DFT results

Crystal & Space group & Functional & Reflectance (450 nm) [%] & Reflectance (550 nm) [%] & Reflectance (633 nm) [%] & Reflectance (650 nm) [%] \\
\hline
ZrNbTe$_3$ & C2/m, No. 12 & r2SCAN+rVV10 & 44 & 44 & 44 & 44 \\